Compound; Symmetry; Case; Theory; Remark; Result; observed
ScNi4Cu; F-43m; neutral Cu vacancy, 24-atom cell; r²SCAN; -; density of states within about 0.4 eV of the Fermi level 0.896 states/eV per atom; -
potassium lanthanum titanium oxide KLaTi₂O₆; P4/mmm, #123; point defect Sb_Ti, 1 in every 8 substituted; r²SCAN; doubtful: the moment doesn't fit the electron count, so bands are partly filled on this k-mesh; "net spin moment of the cell 0.521 μB; largest spin moment on one atom 0.118 μB"; -
Nb3Mo9Al4; P-4m2; -; r²SCAN; -; "lattice constant a 5.013 Å; lattice constant c 9.975 Å"; -
NbRb₂F₂Br₄; C2/m, #12; -; r²SCAN; -; shortest distance between two atoms 1.915 Å; -
ferroelectric lithium tantalate; -; point defect Co_Ta, 1 in every 8 substituted; HSE06; doubtful; calculated widest gap near the Fermi level 1.206 eV; undoped LiTaO3 (R3c): band gap = 4.7 eV
magnesium tin oxide MgSn₇O₈; Amm2, #38; -; sX-LDA; -; calculated smallest direct gap 2.161 eV; -
vanadium ditelluride; P-6m2, #187; point defect Vac_V× (site 3 of 3), 36-atom simulation cell; PBEsol+DMFT; -; "largest lasting moment of a d shell in the paramagnet 0.957 μB; largest instantaneous moment of a d shell 2.112 μB"; -
TaSi6C7; R3m; N substituting for C (site 2 of 7), 14.3% N; r²SCAN; -; "lattice constant a 3.087 Å; lattice constant c 54.33 Å; mean distance from the doped site to its 3 nearest neighbours 1.823 Å; change in volume per atom -1.954 %"; -
sodium thallium iron oxide Na₂TlFeO₄; P2/m, #10; point defect Sn_Tl, 1 in every 4 substituted; optPBE-vdW; doubtful; "net spin moment of the cell 0.001 μB; largest spin moment on one atom 3.829 μB"; -
Ir4Ni; I4/m; (100) surface, 11.9 Å film; HSE06; -; calculated band gap 0.00 eV; -
tantalum molybdenum selenide TaMo₃Se₈; Pm, #6; -; LDA; -; density of states within about 0.4 eV of the Fermi level 0.324 states/eV per atom; -
intermetallic BaCaZn; -; (100) thin film, about 14 Å thick, orientation given in the ordered crystal's axes, with strontium in place of the outermost calcium; HISS+SOC; -; work function 2.70 eV; -
intermetallic Ta₁₀W; C2/m, #12; -; PET-OMat-S (machine-learned potential); without LO-TO splitting; highest zone-center phonon frequency 155 cm⁻¹; -
intermetallic Fe₃Co₂Ni₃; P4mm, #99; (110) surface plane, 6.9-Å-thick slab; HSE06; -; "density of states within about 0.2 eV of the Fermi level 0.280 states/eV per atom; spin polarisation near the Fermi level -23.73 %; largest spin moment on one atom 3.327 μB"; -
PtHf₂Se₄Te₂; Cm, #8; -; r2SCAN+D3(BJ); -; calculated band gap 0.37 eV; -
Be2Si2AsP3; Pm; -; r²SCAN; -; "shear modulus (Hill average) 70.19 GPa; Young's modulus (Hill average) 168.3 GPa; energy of mixing from BeSiP2 and BeSiAs2 in the Pmn21 structure 6.758 meV/atom; Poisson's ratio (Hill average) 0.199; longitudinal speed of sound in a polycrystal 8.003 km/s; transverse speed of sound in a polycrystal 4.907 km/s"; -
calcium iridium oxide Ca₄IrO₆; R-3c, #167; point defect Y_Ca (8-fold site), 1 in every 16 substituted; PBEsol; -; substitution energy -1.83 eV; -
intermetallic LiTaCoAl; F-43m, #216; -; LDA; doubtful: it includes the strain energy of another functional's geometry; formation energy -0.39 eV per atom; -
mercury tin sulfide HgSnS; P3m1, #156; (11-20) surface plane, 5.9-Å-thick slab; r²SCAN; doubtful: the reference from which the result counts may be unsound; surface energy 0.15 J/m²; -
cadmium oxide; -; (110) thin film, around 11 Å in thickness; LDA; -; density of states within about 0.2 eV of the Fermi level 0.119 states/eV per atom; -
InCdAsS; R3m, #160; (11-20) surface plane, 8.5-Å-thick slab; HISS; -; electron affinity 3.79 eV; -
intermetallic W₄Ta₇Mo₅; P-43m, #215; -; LDA; doubtful: it includes the strain energy of another functional's geometry; energy of mixing from WMo3 and WTa3 in the Fm-3m structure -122.3 meV/atom; -
yttrium scandium rhodium telluride YSc₃Rh₄Te₄; P-43m, #215; -; HSEsol; doubtful: it includes the strain energy of another functional's geometry; energy of mixing from ScRhTe and YRhTe in the F-43m structure 9.68 meV/atom; -
Y8Ge3PS4; R-3m; -; r²SCAN; -; "lattice constant a 8.080 Å; lattice constant c 19.75 Å"; -
CaV2O6; C2/m; -; HSE06; -; "calculated widest gap near the Fermi level 4.462 eV; calculated gap between filled and empty levels 4.462 eV"; -
Ga₅N₃Se₂S; Pmm2, #25; -; PBEsol; -; formation energy -0.45 eV per atom; -
kesterite-type CZTS; -; point defect Pt_Cu (site 2 of 2), 1 in every 8 substituted; r²SCAN; -; "lattice constant a 5.418 Å; lattice constant c 10.89 Å; mean distance from the doped site to its 4 nearest neighbours 2.364 Å; change in volume per atom 0.769 %"; -
Sn₂Mg₂GeO₈; C2, #5; -; MACE-MPA-0+D3(BJ) (machine-learned potential); -; "transverse speed of sound in a polycrystal 3.235 km/s; elastic Debye temperature 471.8 K"; -
intermetallic Hf₂Ni₃Cu₄; C2/m, #12; point defect Sc_Hf, 1 in every 8 substituted; r²SCAN; -; substitution energy -0.04 eV; -
MnRhP; Pnma; (001) surface, 14.0 Å film; r²SCAN; -; work function 4.39 eV; -
hafnium zirconium oxide Hf₃Zr₃O₂; P1, #1; -; r²SCAN; -; volume 17.5 Å³ per atom; -
InAt₃; C2/m, #12; -; r2SCAN+D3(BJ); -; "lattice constant a 7.484 Å; lattice constant b 12.97 Å; lattice constant c 7.493 Å"; -